r2SCAN+D3(BJ) predicts that HgGaSSe [R3m] (remark: without LO-TO splitting) has a top zone-centre optical mode of 302 cm^-1. HSE gives Al2TaC3 [P-3m1] (-2% equibiaxial strain in (10-10)) (remark: without LO-TO splitting) a top zone-centre optical mode of 728 cm^-1. rVV10 gives S [Cmcm] (remark: doubtful: it relaxed to a cell whose proportions differ from the given one's by over 8%; without LO-TO splitting) a top zone-centre optical mode of 696 cm^-1. Experiment gives S (orthorhombic (rhombic), Fddd) a highest zone-centre phonon of 473 cm⁻¹ (polycrystal, 300 K, Raman-active Ag internal mode, Raman scattering). r2SCAN+D3(BJ) gives Pt2Se3Te [P3m1] (+2% uniaxial strain parallel to [1-100]) (remark: without LO-TO splitting) a top zone-centre optical mode of 220 cm^-1.